{"compound": "orthorhombic Al2IrLa", "space_group": "Cmcm", "method": "DFT (r2SCAN)", "per-atom electron population of the occupied La(5d) states": 2.1, "occupied La 5d band center relative to the Fermi level [eV]": -2.54, "per-atom electron population of the occupied La(4f) states": 0.2, "occupied La 4f band center relative to the Fermi level [eV]": -1.81, "per-atom electron population of the occupied Ir(5d) states": 8.2, "occupied Ir 5d band center relative to the Fermi level [eV]": -3.05}
{"compound": "monoclinic C10H16ClN", "space_group": "P21", "method": "r²SCAN+rVV10", "per-atom electron population of the occupied C(2p) states": 3.0, "C 2p-band center vs. VBM (occupied states) [eV]": -4.13, "per-atom electron population of the occupied H(1s) states": 0.7, "H 1s-band center vs. VBM (occupied states) [eV]": -4.93, "per-atom electron population of the occupied N(2p) states": 3.5, "N 2p-band center vs. VBM (occupied states) [eV]": -6.70}